First-principles data

Task: estimate the DFT-LDA result for Cu8 Ru1 (space group I4/mmm, tetragonal).
Answer: D(E) averaged from about 0.2 eV below to about 0.2 eV above EF 0.686 states/eV per atom

Q: What does PET-OMAD-S (machine-learned potential) give for Lu2ZnIn (space group P4/mmm)?
A: The cell volume per atom is 22.1 Å³/atom.